crystal	symmetry	system	functional	remark	result
Ca5As4P4	C2/m	(010) surface, 18.1 Å film	hybrid DFT (HSE06)	-	valence band maximum below the vacuum level 4.0 eV
PtAl4Si	P4/mmm	neutral Pt-on-Al antisite, 24-atom cell	r²SCAN+rVV10	-	electronic density of states near the Fermi level (within about 0.4 eV) 0.289 states/eV per atom
Zr₈N₂O₃(110)	C2/m, #12	t_film = 5.5 Å	HSE03	doubtful: it includes the strain energy of another functional's geometry	surface energy σ 2.0 J/m2
InAgNi₄	F4̄3m, #216	-	optB88-vdW	not the ground state; doubtful	electronic density of states near the Fermi level (within about 0.4 eV) 1.024 states/eV per atom
In₂CuAu₈(001)	Immm, #71	t_film = 11.8 Å	DFT-PBEsol	-	electronic density of states near the Fermi level (within about 0.2 eV) 0.396 states/eV per atom
CoTi	-	(001)-oriented slab, approximately 8 Å thick, with Ir on the outermost Co sites	HSE12	-	work function φ 4.9 eV
bixbyite In2O3	Ia-3	Sr substituting for In (site 2 of 2), 1 in 16	DFT-PBEsol	-	net magnetic moment of the simulation cell (spin only) 0.999 μB; largest atomic spin magnetic moment 0.081 μB
Al₃Pt₄Y₂Ge	P4̄m2, #115	neutral aluminum-on-platinum antisite (site 2 of 3), 30-atom supercell	rMS-RPBEl	-	electronic density of states near the Fermi level (within about 0.4 eV) 0.434 states/eV per atom